DFT results

BeO (space group #186), WZ, (0001)[21̄1̄0] shear loading, other σij = 0; DFT (PBEsol) (remark: the same calculation in r2SCAN missed its lab check); theoretical shear strength at the first true-stress peak 25.6 GPa
TaN (space group #189), ε phase, (011̄0)[21̄1̄0] shear, other stress components relaxed; RPBE (remark: the same calculation in r2SCAN missed its lab check); theoretical shear strength at the first true-stress peak 31.5 GPa